Computed values

Calculations on Sc migration by the vacancy mechanism in Ir in Fm-3m (on Ir's site, paired with a vacancy of Ir) with r²SCAN (remark: not checked against measurements) yield a migration barrier (in all three dimensions) of 2.51 eV, a top of the highest hop in which the guest moves (above the lowest guest-vacancy pair) of 1.13 eV and a solute-vacancy binding energy (positive if they attract) of -0.01 eV.
Calculations on an O atom (bonded to 2 In and 2 Zn; 3.40 Å from the defect) at an O vacancy with one H 2.2 Å away (charge -1; as H on metal; the missing O was bonded to 2 In and 1 Zn; the metals nearest to the vacant site are Zn at 1.7 Å, In at 1.7 Å, In at 1.9 Å, Zn at 3.1 Å and Zn at 3.5 Å) in a-InZnO (In:Zn = 1:1) with HSE06 on r2SCAN geometries (remark: such values missed their lab check; a learned potential made the glass; it may ionize in a larger cell; metals trap two of the electrons, and in HSE06 such forms are almost never as stable as charge +1) yield a quadrupole coupling C_Q of ¹⁷O of -2.36 MHz.